Computed values

At the HSE06 hybrid DFT level, CsFeCr₂O₈ [C2/m, no. 12] shows a theoretical energy gap of 3.14 eV.

According to r²SCAN+rVV10, C15H16AgN3O3S [P-1] has a theoretical energy gap of 2.90 eV.